Calculations on Li2FeBr5 (Cm) with HSE06 hybrid DFT yield a net magnetic moment of 0.00 μB per atom.
Calculations on C12H20CoN2O12 (C2/m) (at 1 GPa) with rVV10 yield a lowest optical phonon at the zone centre (negative if imaginary) of -728.6 cm⁻¹.